First-principles data

At the DFT (PBEsol) level, Zn6GaAl3O12 [Cm] (+2% biaxial strain in the (001) plane) shows an average electron effective mass of 0.24 mₑ. At the DFT (PBE) level, trigonal ordered Mg₀.₅Zn₀.₅O [No. 156] (+3% biaxial strain in the (0001) plane, other dimensions held) shows an average electron effective mass of 0.24 mₑ.